SrRh2O4 (P2/c) by r2SCAN → formation enthalpy -1.59 eV atom⁻¹
A-La2O3 by r2SCAN → electronic dielectric constant 4.45, lowest zone-centre optical mode frequency 102 1/cm, frequency of the highest optical mode at the Γ point (LO–TO splitting included) 558 1/cm, average frequency of the IR-active modes 195 1/cm [lab value: electronic permittivity 4 (from refractive index squared)]
SrGa2O4 (Pnma) by HSE06 → calculated direct band gap 4.64 eV, calculated band-gap energy (incl. SOC) 4.64 eV [lab value: SrGa2O4 (phase not stated): optical gap 4.7 eV (optical absorption)]
POF3 (R3m) by HSE06+D3 → cell volume per atom 16.6 Å³/atom